First-principles data

HSE06 run on Ni₅Pt(110) surface in P4/mmm, 3.6-Å-thick slab finished: computed band gap = 0.00 eV
DD-r2SCANH run on B1 calcium polonide finished: computed band gap = 2.45 eV
HSE06 run on MgNi₅, slab cut parallel to the (010) plane, thickness: approx. 11 Å finished: computed band gap = 0.00 eV
r2SCAN+rVV10+SOC run on AlHf₂Si₂ in Immm finished: computed band gap = 0.00 eV
SOGGA run on AsGa₆P₅(10-10) surface in P31m, 11.6-Å-thick slab finished: computed band gap = 1.36 eV
HSE12s run on Au₄Ca₅In in P4/mmm finished: computed band gap = 0.00 eV
r2SCAN+rVV10 run on Bi₂Po₂S in R-3m, 2D slab, 2-layer finished: computed band gap = 0.58 eV
HSE06 run on HfZr5In6 in Immm, (001) surface, 13.2 Å film finished: computed band gap = 0.00 eV
MS0 run on Ag₃CuS₂Se₄Si₂ in P1 finished: computed band gap = 1.17 eV
HSE06 run on Sc2GeS in R-3m, (10-10) surface, 6.4 Å film finished: computed band gap = 0.00 eV
HSEsol run on Ta₈Ti(100) surface in I4/mmm, 9.8-Å-thick slab finished: computed band gap = 0.00 eV
HSE06 run on Al₃C₂NTi₉ in P-3m1 finished: computed band gap = 0.00 eV
HSE06 run on ordered AlP₀.₂₅As₀.₂₅Sb₀.₅(11-20) surface in P3m1, 10.3-Å-thick slab finished: computed band gap = 1.64 eV
r2SCAN+D3(BJ) run on CuLaZr in Cmcm finished: computed band gap = 0.00 eV
HSE06 run on TaTi(101) surface in P4/mmm, 10.3-Å-thick slab finished: computed band gap = 0.00 eV
r2SCAN+SOC run on rock-salt strontium polonide finished: computed band gap = 1.25 eV
BEEF-vdW run on Ti3RuZn2, (101) film, about 9 Å thick ({310} on the underlying cubic axes), with Hf for the outermost Ti finished: computed band gap = 0.00 eV
HSE06 run on OZr₃(10-10) surface in R-3c, 6.5-Å-thick slab finished: computed band gap = 0.00 eV
HSE06 run on In₅N₄P(11-20) surface in R3m, 7.2-Å-thick slab finished: computed band gap = 0.94 eV
HSE06 run on Al₂InPSb₂(11-20) surface in P3m1, 8.5-Å-thick slab finished: computed band gap = 1.43 eV
HISS run on Mo₅Pt₄ in I4/mmm finished: computed band gap = 0.00 eV
HSE06 run on ScAuSn in P63mc finished: computed band gap = 0.00 eV
HSE06 run on B4Si4Ge4AsP3 in P-4 finished: computed band gap = 0.73 eV
PBEsol run on Hf₃Si, slab cut parallel to the (111) plane, thickness ≈ 7 Å, Ti substituted for the outermost Hf finished: computed band gap = 0.00 eV
LDA run on Ta5Ru in Cmmm, (010) surface, 13.7 Å film finished: computed band gap = 0.00 eV
HISS run on BY(100) surface in Cmcm, 5.3-Å-thick slab finished: computed band gap = 0.00 eV
DD-RSH-CAM run on Al3B3N3SbP2 in P31m finished: computed band gap = 1.20 eV
HSEsol run on WTi2VC4 in C2/m, (010) surface, 4.5 Å film finished: computed band gap = 0.00 eV
PBEsol run on CdSn2As2 in R-3m, (11-20) surface, 6.1 Å film finished: computed band gap = 0.00 eV
HISS run on K₂PtSb₂ in Cmcm finished: computed band gap = 1.31 eV
HSEsol run on In₃Rh₂(0001) surface in P-3m1, 10.9-Å-thick slab finished: computed band gap = 0.00 eV
HSE06 run on CrV₃(110) surface in P4/mmm, 6.2-Å-thick slab finished: computed band gap = 0.00 eV